First-principles data

1. molybdenum in #229, (112)[-1-11] shear with a fixed superimposed hydrostatic pressure of 4 GPa, other stresses relaxed to their hydrostatic values, stress and strain in excess of the hydrostatic preload: PBEsol τ_true at shear strain γ = 19.2% 16.8 GPa, τ_true at shear strain γ = 21% 16.1 GPa
2. 9-cation-layer free-standing (100) slab of NaCl-type GaN (Fm-3m), pristine surface: r2SCAN+rVV10 (remark: not checked against measurements) surface formation energy (mean of both faces) 1.40 J/m², E − E_bulk(wurtzite, P63mc) 1040.7 meV per cation, energy of the crystal that it was cut from relative to the bulk wurtzite (P63mc) phase 867.8 meV per cation, vacuum-level difference ΔE_vac between the two sides (absolute value) 0.00 eV
3. F on O's site in amorphous In-Ga-Zn oxide (In:Ga:Zn = 1:3:2), at an O site originally bonded to Ga at 1.84 Å, Zn at 1.88 Å, In at 2.22 Å: DD-PBE0 (remark: a learned potential made the glass; not checked against measurements; one site in one model) (−/+) charge transition level below the CBM -0.01 eV
4. chlorine at the symmetric [1-10] tilt boundary Σ3 (112) of fcc copper, substitutional (Cu replaced), solute loading 1.6 atoms per nm²: r²SCAN closest Cl-Cu approach 2.40 angstrom, Bader partial charge on the Cl solute -0.61 e, GB expansion along the plane normal, referenced to the clean GB 0.22 angstrom
5. In-Ga-Zn oxide (amorphous, 2:1:3 metal atomic ratio), Ga atom (bonded to 4 O; 3.99 Å from the defect) at interstitial H (charge -1; as a hydroxyl; nearest metals Zn at 2.4 Å, Zn at 2.5 Å, In at 2.6 Å, In at 2.6 Å and In at 2.7 Å): LAK on r2SCAN geometries (remark: such values missed their lab check; a learned potential made the glass; metals trap two of the electrons, and in HSE06 such forms are almost never as stable as charge +1; includes a lasting rearrangement of the glass) ⁷¹Ga NMR quadrupolar coupling parameter C_Q -13.9 MHz
6. first transition state in the aqueous cleavage of the Ge-O bond of Ge(OH)2F-OGe(OH)3 (a cluster model of GeO2) by acid hydrolysis with H3O⁺, 3 further explicit waters, etchant at 1 mol/L, associative path; at this point: Ge-O forms: ωB97M-V/SMD//B3LYP-D4 Ge–O(leaving group) Wiberg bond index 0.75, IAO-derived charge of the germanium center 1.84 e, charge of the departing O atom in the intrinsic atomic orbital basis -0.92 e, forming-bond Ge–O Wiberg index 0.07
7. short-circuited RhAl(110)/HfO2(001)/RhAl(110) capacitor with a ferroelectric Pca2_1 film, thickness 8 cation planes, CsCl-structured RhAl strained in plane to the ferroelectric, atomically sharp interfaces, monodomain, polarization with respect to the cubic fluorite phase: PBEsol on r2SCAN+rVV10 geometries (remark: the same calculation in r2SCAN+rVV10 missed its lab check; includes any change in the interface's bonding) n-type Schottky barrier for P away from the electrode relative to P toward it -0.34 eV
8. gaseous Nb(CH3O)5: PBE0-D3(BJ) dipole moment (magnitude) 0.95 D, HOMO energy (E_HOMO) -7.63 eV, calculated HOMO-LUMO gap 6.63 eV, zero-point energy 549.4 kJ/mol, standard entropy S° at 298 K 573 J/(mol K)
9. gas-phase dissociative ionization e⁻ + MoO2(NMe2)2 → MoO(NMe2)2⁺ + O + 2 e⁻: r2SCAN-D4//ωB97X-D3(BJ) (remark: not checked against measurements) minimum energy thermochemically required for the reaction at 0 K 12.98 eV
10. the reaction CH3CHCH2* → CH3CCH2* + H* on N/Ti-terminated TiN(100): RPBE//rev-vdW-DF2 apparent activation barrier, referenced to the gas-phase reactant 1.72 eV
11. In-Ga-Zn oxide (amorphous, 2:1:2 metal atomic ratio), Zn atom (with a share of the trapped electrons; neighbours O at 1.88, 2.03 and 2.26 Å; nearest metal Zn at 2.45 Å; 1.56 Å from the defect) at an O vacancy (charge 0; the missing O was bonded to 1 In and 3 Zn; nearest metals Zn at 1.5 Å, Zn at 1.6 Å, In at 2.0 Å, Zn at 3.1 Å and Ga at 3.6 Å): r2SCAN ΔSCF (remark: not checked against measurements; a learned potential made the glass) ΔBE(Zn 2p) relative to the Zn mean in the defect-free film 0.04 eV
12. regular zinc-oxygen bond near the interface of amorphous SiO2 on amorphous InGaZnO4, 0.6 Å into the amorphous SiO2 from interface 1, total charge 0, reaction: Zn-O + HCl → Zn-Cl + H-O: HISS (remark: one path at one site in one model; not checked against measurements) formation energy of the initial state from the neutral site and gas-phase HCl 0.09 eV, saddle-point energy relative to the neutral site and HCl at infinite separation 2.69 eV, final-state energy, E_FS, with the bare neutral site and HCl in the gas phase as the energy zero 2.25 eV
13. amorphous Si3N4 surface with 4.3 NH2 nm⁻² and 4.3 NH nm⁻², reaction [CHO2]* + Mo(CO)6 → [CHO2]Mo(CO)5* + CO at a full inhibitor layer of HCOOH (bound by HCOOH + NH2* → CHO2* + NH3; 4.3 per nm²), less one molecule per cell,, surface cell area 1.16 nm²: rev-vdW-DF2//r2SCAN+rVV10 (remark: not checked against measurements; its edge-sharing tetrahedra may be unusually reactive; one patch of a glass that a learned potential made; the slab has a lower form) apparent barrier (transition state vs. separated reactants) 0.74 eV, activation energy E_a referenced to the adsorbed state 1.28 eV, energy of the adsorbed products relative to the separated reactants 0.14 eV, E(separated products) − E(separated reactants) 0.36 eV
14. the aqueous cleavage of the Si-Si bond of SiH2(SiH3)-SiH3 (a cluster model of silicon) by two HF, 3 further explicit waters, etchant at 1 mol/L, its parts already together, direct path with no adduct: ωB97M-V/C-PCM//B3LYP-D4 (remark: this method missed its lab check) reactant-complex free energy at 25 °C, referenced to the free reactants 38.2 kJ/mol, ΔG‡ relative to separated reactants (Si-F forming, Si-Si breaking, 5 H transfers, 25 °C) 133.9 kJ/mol, relative Gibbs energy of the post-reaction complex (25 °C, separated reactants as zero) -44.7 kJ/mol
15. ruthenium in #194, free-standing 0.62 nm diameter [2-1-10] nanowire, 6 atoms in one repeat length: RPBE on rescaled r2SCAN geometries (remark: not checked against measurements) per-atom excess energy E_exc vs. bulk (0 K) 1.553 eV/atom, (E − E_bulk)/A at 0 K (A the nominal surface area) 2.78 J/m²
16. Cl–Cs pair (neutral atoms, isolated), lowest electronic state found, unrestricted calculation: scalar-relativistic r2SCAN expectation value of S² at a separation of 2 Å 0.00, expectation value of S² at a separation of 2.2 Å 0.00, expectation value of S² at a separation of 2.4 Å 0.00
17. F on O's site in amorphous In-Ga-Zn oxide (In:Ga:Zn = 1:4:1), at an O site originally bonded to Ga at 1.83 Å, Ga at 1.87 Å, Ga at 1.97 Å: r²SCAN (remark: a learned potential made the glass; not checked against measurements; one site in one model; the ion has left its site, so it's more like an interstitial near a neutral vacancy) (−/+) charge transition level below the CBM -0.61 eV
18. amorphous In-Ga-Zn oxide (In:Ga:Zn = 3:1:2), Zn atom (bonded to 4 O; 3.67 Å from the defect) at an O vacancy holding two H (charge +2; as one H on metal and a hydroxyl; the missing O was bonded to 1 In, 1 Ga and 2 Zn; nearest metals Zn at 1.7 Å, Ga at 2.0 Å, Zn at 2.1 Å, In at 3.0 Å and Ga at 3.4 Å): r²SCAN (remark: such values missed their lab check; a learned potential made the glass; includes a lasting rearrangement of the glass; the sign means little, as η is near 1) nuclear quadrupole coupling constant C_Q of ⁶⁷Zn 18.6 MHz, quadrupolar asymmetry 0.99
19. elementary step COH* → OH* + C* on CoAl(110) with mixed Al/Co termination: r2SCAN+rVV10//rev-vdW-DF2 (remark: not checked against measurements; the slab's lower magnetic state isn't used) surface reaction energy ΔE, each adsorbate in its own cell -0.42 eV
20. surface reaction MoO(OH)Cl(ads) → MoO(OH)(ads) + Cl(ads) on the Mo/N-terminated (001) plane of β-Mo2N: rev-vdW-DF2 (remark: this method puts whole depositions too far uphill) surface reaction energy ΔE, each adsorbate in its own cell -0.30 eV
21. GeSi3 in #115, O on the Ge site, ordered alloy: HSE06 (remark: this method missed its lab check) (−/0) charge transition level above the VBM 0.78 eV, (−/0) charge transition level below the CBM 0.14 eV
22. [NbO(OH)3(H2O)2](aq) + C3H4O4 ⇌ [NbO(C3H2O4)(OH)(H2O)2](aq) + 2 H2O, ligand, in any protonation state: malonate: LC-ωPBE-D3(BJ)/SMD//B3LYP-D4 with no outer waters (remark: not checked against measurements, and ωB97M-V/SMD's mean absolute error on binding constants is 8.1 log units) log10 equilibrium constant (25 °C) 5.0
23. 180° ferroelectric domain wall lying in the (10-10) plane of wurtzite Al0.667Mg0.222Ta0.111N, IDB* zigzag inversion boundary, a single random decoration of 216 lattice sites: HSE06 on r2SCAN+rVV10 geometries (remark: not checked against measurements; the walls aren't all flat) domain wall energy density 195 mJ/m², mean energy barrier for one-step propagation of a planar domain wall 310 mJ/m²
24. gaseous SiHBrI2, name: bromodiiodosilane: B2GP-PLYP-D3(BJ)//ωB97X-D3(BJ) (remark: not checked against measurements) adiabatic ionization energy (rearranged cation) 9.24 eV, vertical electron affinity EA_v 0.09 eV, adiabatic EA 1.32 eV, vertical detachment energy of the anion 2.56 eV